[PBE0] wurtzite ZnO (space group P63mc), Na on Zn's site next to S on O's site: (+3/+1) level relative to the valence band maximum = 1.16 eV, (+1/−1) level relative to the valence band maximum = 1.29 eV
[HSE] orthorhombic Mg2OSe (space group Pmmn), lithium on the magnesium site (Li_Mg), 2a (0.25, 0.25, 0.17): (0/−1) level relative to the valence band maximum = 0.05 eV, (0/−1) level's depth below the conduction band minimum = 3.52 eV
[HSE] 1T-titanium(IV) sulfide, interstitial lithium atom (Li_i): (+1/0) level relative to the valence band maximum = 0.62 eV, (+1/0) level's depth below the conduction band minimum = 0.00 eV
[r2SCAN+rVV10 with HSE06 band edges] monoclinic AsInSe3 (space group C2/m), selenium interstitial (Se_i) (remark: further charges may be stable): (0/−2) level relative to the valence band maximum = 0.74 eV, (0/−2) level's depth below the conduction band minimum = 0.13 eV
[r²SCAN] cubic scandia (space group Ia-3), zirconium on the scandium site adjacent to magnesium on the scandium site (Zr_Sc–Mg_Sc): (0/−2) level relative to the valence band maximum = 4.58 eV
[DD-RSH-CAM] CaAl2Si2-type As2BaCd2, potassium on the barium site (K_Ba): (0/−1) level relative to the valence band maximum = 0.01 eV, (0/−1) level's depth below the conduction band minimum = 1.02 eV
[r2SCAN with HSE06 band edges] RuGa2 (space group Fddd), C on Ga's site (remark: further charges may be stable): (+1/−1) level relative to the valence band maximum = 0.14 eV, (+1/−1) level's depth below the conduction band minimum = 0.45 eV
[HSE] tetragonal AgGaMg2S4 (space group I-42m), missing gallium atom (V_Ga) (remark: further charges may be stable): (0/−1) level relative to the valence band maximum = 1.40 eV, (0/−1) level's depth below the conduction band minimum = 1.87 eV, (−1/−3) level relative to the valence band maximum = 2.43 eV, (−1/−3) level's depth below the conduction band minimum = 0.84 eV